Simulation summary

Compound	System	Method	Remark	Result
an N vacancy near the interface of Al2O3 on GaN(0001)	0.9 Å into the GaN from interface 2, the N face, (000-1), of GaN against Al2O3, at a site bonded to 1 Al + 3 Ga	HSE06	one site in one model; one charge is only metastable; this method missed its lab check	defect level above the GaN VBM for a change of charge from -1 to 0 with atoms frozen in the initial-state geometry 3.18 eV; relaxation energy after the vertical transition from charge -1 to 0 0.68 eV; mass-weighted distortion ΔQ (0/-1) 2.9 amu^½ Å
O vacancy near the interface of SiO2 deposited on the polar faces of GaN	4.8 Å into amorphous SiO2 from interface 2 (N face, (000-1), of GaN), site bonded to 2 Si	HSE06	one site in one model; a metastable level; this method missed its lab check; includes rebonding	defect level above the GaN VBM for a change of charge from +1 to 0 with atoms frozen in the initial-state geometry 3.85 eV; relaxation energy after the vertical transition from charge +1 to 0 2.91 eV; mass-weighted distortion ΔQ (+1/0) 10.4 amu^½ Å
H interstitial near the interface of pseudomorphic Al0.25Ga0.75N with GaN(0001)	Al0.25Ga0.75N/GaN(000-1) (N face) interface 2, 2.5 Å into the GaN, 1 N bonded at q = +1, 3 Ga bonded at q = -1	HSE06	one site in one model; one charge is only metastable; this method missed its lab check; includes rebonding	defect level above the GaN VBM for a change of charge from 0 to +1 with atoms frozen in the initial-state geometry 0.02 eV; relaxation energy after the vertical transition from charge 0 to +1 3.70 eV; mass-weighted distortion ΔQ (+1/0) 7.0 amu^½ Å
an N vacancy near the interface of Si3N4 on the polar faces of GaN	3.9 Å into the GaN from interface 1, the Ga face, (0001), of GaN against Si3N4, at a site bonded to 4 Ga	HSE06	one site in one model; a metastable level; this method missed its lab check	defect level above the GaN VBM for a change of charge from +2 to +1 with atoms frozen in the initial-state geometry 1.36 eV; relaxation energy after the vertical transition from charge +2 to +1 0.94 eV; mass-weighted distortion ΔQ (+2/+1) 3.7 amu^½ Å